First-principles data

Ba2Ni2Rh [R-3m] by r²SCAN+rVV10 -> Ba 5d partial density of states at the Fermi level per eV per Ba atom 0.31, Ni 3d partial density of states at the Fermi level per eV per Ni atom 0.44, Rh 4d partial density of states at the Fermi level per eV per Rh atom 0.47
Ca3ZnIn3 [C2/m] by r2SCAN -> Ca 3d partial density of states at the Fermi level per eV per Ca atom 0.42, Zn 3d partial density of states at the Fermi level per eV per Zn atom 0.010, In 5s partial density of states at the Fermi level per eV per In atom 0.032, In 5p partial density of states at the Fermi level per eV per In atom 0.69
MgTaIr2 [Pmmm] by r2SCAN -> Ta 5d partial density of states at the Fermi level per eV per Ta atom 0.84, Ir 5d partial density of states at the Fermi level per eV per Ir atom 0.34
Ca2Pt4AgSn3 [P-4m2] by r2SCAN -> Ca 3d partial density of states at the Fermi level per eV per Ca atom 0.32, Pt 5d partial density of states at the Fermi level per eV per Pt atom 0.45, Ag 4d partial density of states at the Fermi level per eV per Ag atom 0.067, Sn 5s partial density of states at the Fermi level per eV per Sn atom 0.054, Sn 5p partial density of states at the Fermi level per eV per Sn atom 0.58
La5Ni2Te [I4/mcm] by r2SCAN -> La 5d partial density of states at the Fermi level per eV per La atom 0.96, La 4f partial density of states at the Fermi level per eV per La atom 0.11, Ni 3d partial density of states at the Fermi level per eV per Ni atom 0.41, Te 5s partial density of states at the Fermi level per eV per Te atom 0.027, Te 5p partial density of states at the Fermi level per eV per Te atom 0.11
Sn (tin) [Pm-3m] by r2SCAN -> Sn 5s partial density of states at the Fermi level per eV per Sn atom 0.072, Sn 5p partial density of states at the Fermi level per eV per Sn atom 0.46
BaLa2Mg9 [R-3m] by r2SCAN -> Ba 5d partial density of states at the Fermi level per eV per Ba atom 1.18, La 5d partial density of states at the Fermi level per eV per La atom 1.92, La 4f partial density of states at the Fermi level per eV per La atom 0.15
Mn3Pd4Al [I4/mmm] by r2SCAN -> Mn 3d partial density of states at the Fermi level per eV per Mn atom 0.24, Pd 4d partial density of states at the Fermi level per eV per Pd atom 0.11, Al 3p partial density of states at the Fermi level per eV per Al atom 0.43
Zr8Co2Rh [C2/m] by r2SCAN -> Zr 4d partial density of states at the Fermi level per eV per Zr atom 0.64, Co 3d partial density of states at the Fermi level per eV per Co atom 0.31, Rh 4d partial density of states at the Fermi level per eV per Rh atom 0.32
Sr2Pt4Ge3P [P-4m2] by r2SCAN -> Sr 4d partial density of states at the Fermi level per eV per Sr atom 0.36, Pt 5d partial density of states at the Fermi level per eV per Pt atom 0.35, Ge 4s partial density of states at the Fermi level per eV per Ge atom 0.064, Ge 4p partial density of states at the Fermi level per eV per Ge atom 0.49, P 3p partial density of states at the Fermi level per eV per P atom 0.25
Co3RhSb4 [P2/m] by r2SCAN -> Co 3d partial density of states at the Fermi level per eV per Co atom 0.73, Rh 4d partial density of states at the Fermi level per eV per Rh atom 0.40, Sb 5s partial density of states at the Fermi level per eV per Sb atom 0.029, Sb 5p partial density of states at the Fermi level per eV per Sb atom 0.26
La2Rh3Sn [R-3m] by r2SCAN -> La 5d partial density of states at the Fermi level per eV per La atom 0.43, La 4f partial density of states at the Fermi level per eV per La atom 0.073, Rh 4d partial density of states at the Fermi level per eV per Rh atom 0.36, Sn 5s partial density of states at the Fermi level per eV per Sn atom 0.032, Sn 5p partial density of states at the Fermi level per eV per Sn atom 0.37
δ-Pd2Al3 [P-3m1] by r2SCAN -> Pd 4d partial density of states at the Fermi level per eV per Pd atom 0.13, Al 3p partial density of states at the Fermi level per eV per Al atom 0.22
Nb2VSe6 [P-1] by r²SCAN+rVV10 -> Nb 4d partial density of states at the Fermi level per eV per Nb atom 0.25, V 3d partial density of states at the Fermi level per eV per V atom 1.00, Se 4p partial density of states at the Fermi level per eV per Se atom 0.11
La2YPt2 [P4/mbm] by r2SCAN -> La 5d partial density of states at the Fermi level per eV per La atom 1.28, La 4f partial density of states at the Fermi level per eV per La atom 0.14, Y 4d partial density of states at the Fermi level per eV per Y atom 1.32, Pt 5d partial density of states at the Fermi level per eV per Pt atom 0.17
PtAu2In2Bi2 [C2/m] by r²SCAN+rVV10 -> Pt 5d partial density of states at the Fermi level per eV per Pt atom 0.18, Au 5d partial density of states at the Fermi level per eV per Au atom 0.079, In 5s partial density of states at the Fermi level per eV per In atom 0.11, In 5p partial density of states at the Fermi level per eV per In atom 0.29, Bi 6s partial density of states at the Fermi level per eV per Bi atom 0.036, Bi 6p partial density of states at the Fermi level per eV per Bi atom 0.39
Mg6Pd5Pt [Cmmm] by r2SCAN -> Pd 4d partial density of states at the Fermi level per eV per Pd atom 0.15, Pt 5d partial density of states at the Fermi level per eV per Pt atom 0.18
Mg3Au7 [C2/m] by r2SCAN -> Au 5d partial density of states at the Fermi level per eV per Au atom 0.068
CaY2Mg [P4mm] by r2SCAN -> Ca 3d partial density of states at the Fermi level per eV per Ca atom 0.67, Y 4d partial density of states at the Fermi level per eV per Y atom 0.87
Ca3WN3 [Cmcm] by r2SCAN -> Ca 3d partial density of states at the Fermi level per eV per Ca atom 0.37, W 5d partial density of states at the Fermi level per eV per W atom 0.81, N 2p partial density of states at the Fermi level per eV per N atom 0.099
Zr13Ti2 [P-1] by r2SCAN -> Zr 4d partial density of states at the Fermi level per eV per Zr atom 0.73, Ti 3d partial density of states at the Fermi level per eV per Ti atom 1.07
Na4Ce3MnS8 [R-3m] by r2SCAN -> Ce 5d partial density of states at the Fermi level per eV per Ce atom 0.018, Ce 4f partial density of states at the Fermi level per eV per Ce atom 4.42, Mn 3d partial density of states at the Fermi level per eV per Mn atom 0.006, S 3p partial density of states at the Fermi level per eV per S atom 0.021
Sc6SnAs2Se3 [C2/m] by r2SCAN -> Sc 3d partial density of states at the Fermi level per eV per Sc atom 0.62, Sn 5s partial density of states at the Fermi level per eV per Sn atom 0.003, Sn 5p partial density of states at the Fermi level per eV per Sn atom 0.22, As 4s partial density of states at the Fermi level per eV per As atom 0.003, As 4p partial density of states at the Fermi level per eV per As atom 0.055, Se 4p partial density of states at the Fermi level per eV per Se atom 0.064
Zr3Co2CuAl3 [P-62m] by r2SCAN -> Zr 4d partial density of states at the Fermi level per eV per Zr atom 0.31, Co 3d partial density of states at the Fermi level per eV per Co atom 0.22, Cu 3d partial density of states at the Fermi level per eV per Cu atom 0.042, Al 3p partial density of states at the Fermi level per eV per Al atom 0.11